surface reaction SiF(ads) + H(ads) → HF(ads) + Si(ads) on Ni-terminated δ-Ni2Si(100) (lattice parameters b < a < c); harmonic transition-state theory on rev-vdW-DF2 (remark: this method missed its lab check on barriers); log₁₀(k_1/s⁻¹), forward step, per site with θ = 1 for each adsorbed reactant, T = 200 °C: -5.5; log₁₀(k_1/s⁻¹), forward step, per site with θ = 1 for each adsorbed reactant, T = 300 °C: -2.3; log₁₀(k_1/s⁻¹), forward step, per site with θ = 1 for each adsorbed reactant, T = 400 °C: 0.0
RuO2* → RuO* + O* on Ru(10-11); harmonic transition-state theory on RPBE//rev-vdW-DF2; log10(k_1/s⁻¹), forward step, T = 200 °C: 9.3; log10(k_1/s⁻¹), forward step, T = 300 °C: 10.0; log10(k_1/s⁻¹), forward step, T = 400 °C: 10.6; log10(k_rev/s⁻¹) at 300 °C, per site at unit coverages: 8.4; log10 of the reaction probability per incident gas molecule at 300 °C: 0.0
Al(C2H5)3Cl* + RhCl2* → Al(C2H5)2Cl* + Rh(C2H5)Cl2* step on the (110) surface of RhAl with mixed Al/Rh termination; harmonic transition-state theory on rev-vdW-DF2 (remark: this method missed its lab check on barriers; the saddle is only one stage's, and another may be higher; DFT didn't follow the whole path); log₁₀(k_1/s⁻¹), forward step, per site with θ = 1 for each adsorbed reactant, T = 200 °C: 5.6; log₁₀(k_1/s⁻¹), forward step, per site with θ = 1 for each adsorbed reactant, T = 300 °C: 6.9; log₁₀(k_1/s⁻¹), forward step, per site with θ = 1 for each adsorbed reactant, T = 400 °C: 7.9; log10(k_rev/s⁻¹) at 300 °C, per site at unit coverages: 1.2
reaction Pt(CH3)2(cod)* + H* → Pt(CH3)(cod)* + CH4* on Si-terminated PtSi(011) (axes b < a < c), cod: 1,5-cyclooctadiene; harmonic transition-state theory on RPBE//rev-vdW-DF2; log₁₀(k_1/s⁻¹), forward step, per site with θ = 1 for each adsorbed reactant, T = 200 °C: 2.2; log₁₀(k_1/s⁻¹), forward step, per site with θ = 1 for each adsorbed reactant, T = 300 °C: 4.0; log₁₀(k_1/s⁻¹), forward step, per site with θ = 1 for each adsorbed reactant, T = 400 °C: 5.3; log10(k_rev/s⁻¹) at 300 °C, per site at unit coverages: -4.1